DFT results

NiPt (Pmmm, #47) was studied in r2SCAN meta-GGA, where its minimum Ni–Ni interatomic distance equals 2.51 Å, its minimum Pt–Pt interatomic distance equals 2.57 Å and its NN Ni–Pt separation equals 2.64 Å.

Within r2SCAN meta-GGA, Cs2CdThO4 (P2/m) is found to have a NN Th–O separation of 2.33 Å, a NN Cd–O separation of 2.40 Å and a NN Cs–O separation of 2.96 Å.

Within r2SCAN+rVV10, NiIrSb6 (C2/m) is found to have a NN Ni–Sb separation of 2.56 Å and a NN Ir–Sb separation of 2.62 Å.

Within r2SCAN meta-GGA, La3Ag2Sn4 (C2/m) is found to have a NN Ag–Sn separation of 2.69 Å and a NN La–Sn separation of 3.37 Å.

Mg5Ag (R32) was studied in r2SCAN meta-GGA, where its NN Mg–Ag separation equals 3.04 Å and its minimum Mg–Mg interatomic distance equals 3.06 Å.

TlHoGeCl6 (P312) was studied in r2SCAN+rVV10, where its NN Ho–Cl separation equals 2.62 Å, its NN Ge–Cl separation equals 2.66 Å and its NN Tl–Cl separation equals 3.15 Å.

Within r2SCAN meta-GGA, AgGa3Cr8Se16 (P-4m2, #115) is found to have a NN Ga–Se separation of 2.45 Å, a NN Cr–Se separation of 2.50 Å and a NN Ag–Se separation of 2.58 Å.

Within r2SCAN meta-GGA, Ba3Zn2In4 (C2/m, #12) is found to have a NN Zn–In separation of 2.90 Å and a NN Ba–In separation of 3.41 Å.

Within r2SCAN meta-GGA, Ca2AgGa2 (C2/m, #12) is found to have a minimum Ga–Ga interatomic distance of 2.50 Å, a NN Ag–Ga separation of 2.65 Å, a NN Ca–Ga separation of 3.13 Å and a NN Ca–Ag separation of 3.15 Å.

Mn3Pd2Au (P4/mmm, #123) was studied in r2SCAN meta-GGA, where its NN Mn–Pd separation equals 2.71 Å and its NN Mn–Au separation equals 2.82 Å.

Within r2SCAN+rVV10, TlCuMnTe2 (I-4m2, #119) is found to have a NN Cu–Te separation of 2.68 Å, a NN Mn–Te separation of 2.68 Å and a NN Tl–Te separation of 3.60 Å.

Within r2SCAN meta-GGA, Rh3Pt (C2/m) is found to have a minimum Rh–Rh interatomic distance of 2.68 Å and a NN Rh–Pt separation of 2.71 Å.

Y2Ir5Zn5 (Pmmm, #47) was studied in r2SCAN meta-GGA, where its NN Ir–Zn separation equals 2.52 Å, its minimum Zn–Zn interatomic distance equals 2.52 Å and its NN Y–Zn separation equals 2.96 Å.

Fe3Pt (R-3m) was studied in r2SCAN meta-GGA, where its minimum Fe–Fe interatomic distance equals 2.55 Å and its NN Fe–Pt separation equals 2.55 Å.

Within r2SCAN+rVV10, FrPH2 (Pmmn) is found to have a NN P–H separation of 1.43 Å and a NN Fr–H separation of 3.18 Å.

europium(II) borohydride (Eu(BH4)2) (Pbcn, #60) was studied in r2SCAN meta-GGA, where its NN B–H separation equals 1.22 Å and its NN Eu–H separation equals 2.46 Å.

Within r2SCAN meta-GGA, Zr2Pt4Al3 (Cmce, #64) is found to have a NN Pt–Al separation of 2.47 Å and a NN Zr–Pt separation of 2.97 Å.

TiFe12 (I4/mmm) was studied in r2SCAN meta-GGA, where its minimum Fe–Fe interatomic distance equals 2.36 Å and its NN Ti–Fe separation equals 2.96 Å.

La3Ag4Al4 (Immm, #71) was studied in r2SCAN meta-GGA, where its NN Ag–Al separation equals 2.60 Å, its NN La–Al separation equals 3.35 Å and its NN La–Ag separation equals 3.36 Å.

ScMgHfAg (P4mm) was studied in r2SCAN meta-GGA, where its NN Mg–Ag separation equals 2.90 Å, its NN Sc–Ag separation equals 3.03 Å and its NN Sc–Hf separation equals 3.12 Å.

Within r2SCAN meta-GGA, Pm6TcO12 (R-3, #148) is found to have a NN Tc–O separation of 1.94 Å and a NN Pm–O separation of 2.27 Å.

Within r2SCAN meta-GGA, Zr6MnAs2 (P-62m, #189) is found to have a NN Zr–Mn separation of 2.63 Å and a NN Zr–As separation of 2.85 Å.

Within r2SCAN+rVV10, FrAgCl4 (C2/c, #15) is found to have a NN Ag–Cl separation of 2.31 Å and a NN Fr–Cl separation of 3.55 Å.

C13H13ClN2O3 (P21, #4) was studied in r2SCAN+rVV10, where its NN H–O separation equals 1.01 Å, its NN H–N separation equals 1.02 Å, its NN C–H separation equals 1.08 Å, its NN C–O separation equals 1.25 Å, its NN C–N separation equals 1.33 Å and its minimum C–C interatomic distance equals 1.37 Å.